Computed values

Co–La pair (neutral atoms, isolated), lowest state found, head-on (180° c.m. scattering), c.m. energies | scalar-relativistic CCSD(T) (remark: not checked against measurements) | r_min at 100 eV 1.058 angstrom | r_min at 300 eV 0.854 angstrom | r_min at 1000 eV 0.629 angstrom | r_min at 3000 eV 0.4522 angstrom
scandium trialuminide (space group Pm3̄m), F interstitial (Fᵢ), lowest-energy site, F coordinated by 3 Al and 1 Sc | r2SCAN | smallest ħω of the three localized F modes in a rigid host lattice 33 meV | second-lowest of the three local vibrational mode energies of F (host atoms fixed) 33 meV | highest F vibrational frequency ħω in the rigid-lattice approximation 37 meV
fcc thallium metal, r2SCAN-relaxed structure | r²SCAN with spin–orbit coupling + Boltzmann transport with a constant mean free path (remark: not checked against measurements; the lattice has imaginary phonons at 295 K in one or more functionals) | three-axis average of the transverse orbital MR at a field-mean free path product of 100 T nm 0.69 % | three-axis average of the transverse orbital MR at a field-mean free path product of 1000 T nm 16 % | longitudinal orbital MR (three-axis average, field × mean free path = 100 T nm) 0.23 % | longitudinal orbital MR (three-axis average, field × mean free path = 1000 T nm) 5.5 %
niobium arsenide (space group I4₁md), free-standing (001) slab, 0.59 nm thick,, thickness: 4 atomic layers, termination: asymmetric (Nb on top), top-side adsorbate: ordered Cl at 8.3 atoms/nm², temperature: 300 K, transport axis: in-plane <100> with the lower conductance | r2SCAN (remark: not checked against measurements) | ballistic electrical conductance per unit transverse length 2.17 G₀/nm | ballistic conductance per unit cross-sectional area 0.285 ×10¹⁵ S/m² | specific ballistic conductance (G/A) divided by its bulk value 5.65 | conductivity ratio σ/σ_bulk assuming equal, constant relaxation times 2.59
quartz (silicon dioxide) (space group P3₂21), N–C complex (N_O–C_O), charge 0, spin 1/2, about C1 symmetry, nucleus: Si with 3 O at 1.62 to 1.64 Å and 1 C at 1.86 Å, 1.86 Å from the atom with the most spin | HSE06 (remark: the isotropic part lacks core polarization) | weakest principal silicon-29 hyperfine coupling 41.8 MHz | median-magnitude eigenvalue of A(²⁹Si) 45.9 MHz | ²⁹Si A-tensor eigenvalue of greatest magnitude 48.0 MHz
an O vacancy with added 2 H near the interface of amorphous SiO2 on amorphous InGaZnO4 (model 2), 5.7 Å into the amorphous SiO2 from interface 1 | r2SCAN (remark: one site in one model; not checked against measurements) | binding energy of 2 H relative to free atoms (positive = bound), in charge state 0 before and after 5.47 eV | binding energy of 2 H relative to free atoms (positive = bound), with the Fermi level at the conduction band minimum of amorphous InGaZnO₄ 5.47 eV
monoclinic ZrO2 (space group P21/c), Rh on Zr's site, net spin 3 μB at charge +2 and 2 μB at charge +1 | HSE06 (remark: the same atoms are lower as another defect; the host also self-traps holes; such energies were too low in their lab check) | optical ionization energy (vertical) for hole detrapping from charge +2 1.57 eV
wurtzite GaN with Sc on 50% of the cation sites, with the dopants confined to every second basal plane, stress-free, Ga24Sc24N48 cell | r²SCAN+rVV10 | unit-cell volume per cation site 25.60 Å³ | ratio of lattice constants c/a 1.556 | mean wurtzite u value 0.3899
indium gallium oxide (amorphous, 1 In per 5 Ga), O atom (bonded to 3 Ga at 1.81 to 2.07 Å), sample 1, generated by quenching, no defect introduced | LAK on r²SCAN geometries (remark: such values missed their lab check; a learned potential made the glass) | ¹⁷O quadrupole coupling constant (C_Q) 5.89 MHz
perovskite SrTiO₃ with 1 Ti replaced by Hf in a supercell of 4 formula units, film orientation: (110), biaxial strain: +2%, SG: P1, axes: pseudocubic, a ≤ b | PBEsol (remark: the same calculation in PBEsol on the r2SCAN+rVV10 structure missed its lab check; for one orientation of the dopants) | electronic dielectric constant along a 5.46 | ε∞ along b 5.48 | c-axis electronic dielectric constant 5.31
Si dangling bond back-bonded to two Si and one O near the interface of the HfO₂/SiO₂/Si(001) stack, 0.6 Å into the Si from interface 1, the upper (001) face of Si against SiO2, total charge 0, reaction: Si-F + H2O → Si-OH + HF | HSE06 (remark: one path at one site in one model; not checked against measurements) | relative energy of the initial configuration (zero: neutral passivated defect alone + gaseous H₂O) 1.22 eV | transition-state energy relative to the isolated neutral passivated site and gas-phase H₂O 2.49 eV | final-state energy relative to the isolated neutral passivated site and gas-phase H₂O -0.37 eV
Ti adatom on Al/Ti-terminated L10 TiAl(101), ideal truncation of the bulk crystal | RPBE (remark: not checked against measurements; uses lower magnetic states in which it wasn't relaxed) | effective formation energy (stoichiometric bulk reference, 300 °C) 1.29 eV